r²SCAN+rVV10 gives Ag(111) in contact with MgCO3(10−14) an interfacial separation of 2.65 Å.